wurtzite GaN (P63mc), Zn on Ga's site next to a vacancy of Ga, net spin 2 μB at charge -2 and 1 μB at charge -3, in a metastable form at charge -3 by r²SCAN (remark: the pair isn't bound at some charges; such energies were too low in their lab check) => vertical luminescence energy for conduction-band electron capture, initial defect charge -2 0.14 eV, vertical photoionization energy for electron emission from charge state -3 1.01 eV, vertical emission energy for radiative capture of a hole by the defect in charge state -3 1.35 eV, vertical absorption energy for exciting a valence band electron to the defect at charge -2 2.23 eV